Compound & Space group & System & Method & Remark & Result & experimental value \\
\hline
Cr3Si-type trimolybdenum silicide & - & - & DFT-PBEsol & doubtful & electronic density of states near the Fermi level (within about 0.2 eV) 0.409 states/eV per atom & - \\
W$_{3}$Mo$_{3}$B$_{2}$P$_{2}$ & Amm2, no. 38 & -1% biaxial strain in the (001) plane & DFT (LDA) & - & electronic density of states near the Fermi level (within about 0.2 eV) 0.534 states/eV per atom; strain energy 3.606 meV per atom; average of the two in-plane principal stresses (tension taken as positive) -4.592 GPa & - \\
RuFe & Pm$\bar{3}$m, no. 221 & - & DFT-PBE & - & electronic density of states near the Fermi level (within about 0.2 eV) 1.422 states/eV per atom; Fermi-surface average of v$_{F}$ 3.627 10⁵ m/s; spin polarization around the Fermi energy -9.93 %; maximum local spin moment 2.498 μ_B; ΔE (vs. Cmmm phase) -79.41 meV per atom & - \\
MnP-type iron arsenide & Pnma, no. 62 & -1.5% biaxial strain in the (100) plane & LAK & doubtful & electronic density of states near the Fermi level (within about 0.2 eV) 0.063 states/eV per atom & - \\
L12 Pt$_{3}$Fe & - & - & DFT (LDA) & not the ground state & electronic density of states near the Fermi level (within about 0.2 eV) 1.257 states/eV per atom; Fermi-surface average of v$_{F}$ 3.063 10⁵ m/s; spin polarization around the Fermi energy -39.00 %; maximum local spin moment 2.983 μ_B & ordered moment = 3.3 μB (Cu3Au type, for Fe, 0 K, saturation moment) \\
Zr$_{3}$O & R$\bar{3}$c, no. 167 & +0.5% uniaxial strain along [0001] & AM05 & doubtful & electronic density of states near the Fermi level (within about 0.2 eV) 0.438 states/eV per atom & - \\
SnPb$_{2}$CGe$_{2}$ & P3m1, no. 156 & - & DFT-PBE & - & electronic density of states near the Fermi level (within about 0.2 eV) 0.403 states/eV per atom & - \\
ZrMoNi$_{6}$ & Pmm2, no. 25 & - & DFT-PBEsol & - & electronic density of states near the Fermi level (within about 0.2 eV) 0.814 states/eV per atom & - \\
Cu$_{2}$TlSe$_{2}$ & I4/mmm, no. 139 & +1.5% uniaxial strain along [100] & DFT (r2SCAN) & - & electronic density of states near the Fermi level (within about 0.2 eV) 0.482 states/eV per atom; strain energy 0.882 meV per atom; uniaxial normal stress (compression negative) 0.928 GPa & - \\
TaNbN & P3m1, no. 156 & +1% uniaxial strain along [0001], other dimensions held & RPBE & - & electronic density of states near the Fermi level (within about 0.2 eV) 0.389 states/eV per atom; Fermi-surface average of v$_{F}$ 6.313 10⁵ m/s & - \\
GdPd2P2 & I4/mmm & on the lattice of CaPd2P2 & DFT-PBE & - & electronic density of states near the Fermi level (within about 0.2 eV) 0.367 states/eV per atom; spin polarization around the Fermi energy -17.44 %; maximum local spin moment 6.898 μ_B & - \\
Co$_{3}$Cu$_{2}$ & P$\bar{3}$m1, no. 164 & +3.6% uniaxial strain along [0001] & BLYP & - & electronic density of states near the Fermi level (within about 0.2 eV) 0.700 states/eV per atom; spin polarization around the Fermi energy -53.46 %; maximum local spin moment 1.552 μ_B & - \\
1T-platinum diselenide & P$\bar{3}$m1, no. 164 & +1.5% biaxial strain in the (0001) plane & rev-vdW-DF2 & - & electronic density of states near the Fermi level (within about 0.2 eV) 0.254 states/eV per atom; Fermi-surface average of v$_{F}$ 4.544 10⁵ m/s; strain energy 5.002 meV per atom; average of the two in-plane principal stresses (tension taken as positive) 2.599 GPa & - \\
CaPd5 & P6/mmm & +0.8% biaxial strain in the (0001) plane & DFT-PBE & - & electronic density of states near the Fermi level (within about 0.2 eV) 0.944 states/eV per atom; strain energy 1.386 meV per atom; average of the two in-plane principal stresses (tension taken as positive) 1.469 GPa & - \\
AgCuAl$_{2}$ & P$\bar{6}$m2, no. 187 & -1% biaxial strain in the (0001) plane & DFT (r2SCAN) & - & electronic density of states near the Fermi level (within about 0.2 eV) 0.208 states/eV per atom; average of the two in-plane principal stresses (tension taken as positive) -2.489 GPa & - \\
ZrSnTe4 & - & sheet, +0.8% uniaxial strain along a shortest lattice vector & DFT-PBE & - & electronic density of states near the Fermi level (within about 0.2 eV) 0.311 states/eV per atom; strain energy 0.315 meV per atom; uniaxial membrane stress (negative in compression) 0.333 N/m & - \\
PtPdSi$_{2}$ & Pmn2$_{1}$, no. 31 & - & DFT-PBEsol & - & electronic density of states near the Fermi level (within about 0.2 eV) 0.232 states/eV per atom & - \\
HfTi$_{2}$NbSi$_{4}$ & Pmmm, no. 47 & - & LAK & - & electronic density of states near the Fermi level (within about 0.2 eV) 0.522 states/eV per atom & - \\
FeNiF4 & Cmmm & - & LDA+U & doubtful: the cell isn't fully relaxed & electronic density of states near the Fermi level (within about 0.2 eV) 0.613 states/eV per atom; spin polarization around the Fermi energy -100 %; maximum local spin moment 3.837 μ_B & - \\
Pt3PdGeSi3 & Pm & +1.5% biaxial strain in the (100) plane & revTPSS & - & electronic density of states near the Fermi level (within about 0.2 eV) 0.268 states/eV per atom & - \\
delta′-dititanium nitride & I4$_{1}$/amd, no. 141 & +2% biaxial strain in the (100) plane & DFT-PBE & - & electronic density of states near the Fermi level (within about 0.2 eV) 0.410 states/eV per atom & - \\
SRO (SrRuO$_{3}$) & I4/mcm, no. 140 & -3% biaxial strain in the (001) plane, other dimensions held & DFT-PBEsol & - & electronic density of states near the Fermi level (within about 0.2 eV) 0.576 states/eV per atom; spin polarization around the Fermi energy -12.72 %; maximum local spin moment 0.710 μ_B & unstrained SrRuO3 (perovskite, Pnma): ordered moment = 1.4 μB (for Ru, neutron diffraction) \\
CsCl-type ScRu & - & - & DFT-PBEsol & - & electronic density of states near the Fermi level (within about 0.2 eV) 0.902 states/eV per atom; Fermi-surface average of v$_{F}$ 5.301 10⁵ m/s; direction-averaged Drude plasma frequency 7.544 eV; directionally averaged resistivity–mean free path product 6.245 10⁻¹⁶ Ω m² & - \\
TiW & Cmmm & +2.4% shear strain between [010] and [100] & DFT (r2SCAN) & - & electronic density of states near the Fermi level (within about 0.2 eV) 1.276 states/eV per atom; Fermi-surface average of v$_{F}$ 4.247 10⁵ m/s & - \\